DFT results

DFT-r2SCAN run on Pt4B3 (C2/c, no. 15) finished: density = 15.31 g/cm³, energy above competing phases = 63 meV/atom, cohesive energy = 6.06 eV/atom, states at Fermi level = 0.25 per eV per atom